{"formula": "reaction Cu(P(CH3)3)(Cp)* → Cu(Cp)* + P(CH3)3* on Al-terminated θ-CuAl2(001) precovered with 6.6 CH3 per nm²", "case": "slab cell with a surface area of 1.83 nm²", "xc": "RPBE//rev-vdW-DF2", "remark": "the surface itself rearranges; the layer rearranges into a higher form than its reference, and a lower one may exist", "E_a,app (from the gas-phase reactant) [eV]": 2.79}
{"formula": "shorted parallel-plate capacitor made of (0001)-oriented WZ Al0.67Sc0.33N and (111)-oriented, titanium-terminated TiN electrodes", "case": "8 cation planes thick, ordered alloy with zigzag chains of the rarer cation, rock-salt TiN strained to fit the film, abrupt single-domain model, with 1/3 H added for each outermost cation at its top interface, polarized toward the top interface, at the interface that the polarization points toward", "xc": "r2SCAN+rVV10", "remark": "not checked against measurements; the electrode is strained by up to 5.6%", "distance along the interface normal from the film's last cations to the 1st electrode layer [Å]": 2.69, "first-layer buckling of the electrode [Å]": 0.17, "QTAIM charge per unit area on the closer half of the electrode [e/nm²]": 2.09, "average Bader charge of the film's outermost H atoms [e]": -0.77, "average Bader charge of the film's outermost N atoms [e]": -2.23, "max. height of film H above the film's terminating cation layer [Å]": 1.69}
{"formula": "bare silicon (111) in the adatom and rest-atom (2×2) reconstruction", "case": "O atom (in C5H7O2; bonded to C, and to Si of the surface; one of 2 alike) of reacted acetylacetone (enol) (split into C5H7O2 (on Si) and H (on Si)), coverage = 0.65/nm2", "xc": "HSE06 ΔSCF on r2SCAN+rVV10 geometries", "remark": "the real surface's full reconstruction is left out; other products may be lower; less sure, as electrons probably drifted into a level that the hole pulls down", "binding energy E_b of the oxygen 1s level with respect to the vacuum level of the surface without adsorbates (calibrated to one measured line) [eV]": 537.72}
{"formula": "TiSi (001)", "sg": "Pnma, No. 62", "case": "FeB type, b < c < a, 20.0 Å slab relaxed in a 1×1 surface cell, cleaved between planes 1.28 Å apart, Ti-terminated on both sides, Si atom 0.92 Å beneath the outermost atom", "xc": "r2SCAN meta-GGA", "outward relaxation relative to the bulk-terminated position [Å]": 0.15, "displacement parallel to the surface from the ideal bulk site [Å]": 0.04, "Bader effective charge Q [e]": -0.98, "closest Si–Si separation [Å]": 2.462}